With PBEsol, we obtain for Pb3ZrTi2O9 in Pm, monoclinic (+2.4% biaxial strain in the (001) plane) (remark: doubtful) a m_e* of 1.01 m₀.
With LDA, we obtain for ScGa2Al2N5 in R3m, rhombohedral a calculated minimum direct band gap of 2.737 eV.
Calculations on BaLaFe2O6 in Fm-3m, cubic (no spin) with optB88-vdW yield a calculated VBM–CBM gap of 0.00 eV.
Calculations on WAg in Cmmm with PBEsol yield a DOS within ~0.2 eV of E_F of 0.666 states/eV per atom and a mean Fermi velocity ⟨v_F⟩ of 5.762 10⁵ m/s.